the gas-phase reaction MoO2 → MoO + O; PBE0-D3(BJ) (remark: not checked against measurements); bond dissociation enthalpy (BDE) at 298 K 604.7 kJ/mol; entropy change of the reaction at 298 K and 1 bar 127 J/(mol K)
gas-phase reaction MoBr → Mo + Br; r²SCAN-D4//PBE0-D3(BJ); bond dissociation enthalpy (BDE) at 298 K 311.3 kJ/mol
the gas-phase reaction AuMe3(NCMe) → AuMe3 + MeCN, NCMe: acetonitrile; r²SCAN-D4//PBE0-D3(BJ) (remark: this method missed its lab check); bond dissociation enthalpy (BDE) at 298 K 86.5 kJ/mol
gas-phase reaction GeMe(OH)3 → GeMe(OH)2 + OH; r²SCAN-D4//PBE0-D3(BJ) (remark: not checked against measurements); bond dissociation enthalpy (BDE) at 298 K 426.2 kJ/mol
gas-phase reaction SiF3(OCH2CF3) → SiF3 + OCH2CF3; PBE0-D3(BJ) (remark: not checked against measurements); bond dissociation enthalpy (BDE) at 298 K 491.9 kJ/mol; entropy change of the reaction at 298 K and 1 bar 185 J/(mol K)
gas-phase reaction AlMe2(tBu) → AlMe2 + tBu; r²SCAN-D4//PBE0-D3(BJ) (remark: not checked against measurements); bond dissociation enthalpy (BDE) at 298 K 254.2 kJ/mol
gas-phase reaction ZnCl2(AsH3) → ZnCl2 + AsH3; ωB97M-V//PBE0-D3(BJ) (remark: not checked against measurements); bond dissociation enthalpy (BDE) at 298 K 26.1 kJ/mol; ΔGr at 298 K and 1 bar -3 kJ/mol; ΔGr at 500 K and 1 bar -24 kJ/mol; ΔGr at 700 K and 1 bar -46 kJ/mol
gas-phase reaction AsMe2(SiMe3) → AsMe2 + SiMe3; ωB97M-V//PBE0-D3(BJ); bond dissociation enthalpy (BDE) at 298 K 277.7 kJ/mol; ΔGr at 298 K and 1 bar 225 kJ/mol; ΔGr at 500 K and 1 bar 189 kJ/mol; ΔGr at 700 K and 1 bar 153 kJ/mol
gas-phase reaction GaH3(NCMe) → GaH3 + MeCN, NCMe: acetonitrile; ωB97M-V//PBE0-D3(BJ) (remark: this method missed its lab check); bond dissociation enthalpy (BDE) at 298 K 53.8 kJ/mol; ΔGr at 298 K and 1 bar 19 kJ/mol; ΔGr at 500 K and 1 bar -7 kJ/mol; ΔGr at 700 K and 1 bar -33 kJ/mol
gas-phase reaction SiCl3(NH2) → SiCl3 + NH2; ωB97M(2)//PBE0-D3(BJ) (remark: not checked against measurements); bond dissociation enthalpy (BDE) at 298 K 465.3 kJ/mol
gas-phase reaction WO2(OtBu)2 → WO2(OtBu) + OtBu; ωB97M-V//PBE0-D3(BJ) (remark: not checked against measurements); bond dissociation enthalpy (BDE) at 298 K 453.5 kJ/mol; ΔGr at 298 K and 1 bar 390 kJ/mol; ΔGr at 500 K and 1 bar 346 kJ/mol; ΔGr at 700 K and 1 bar 302 kJ/mol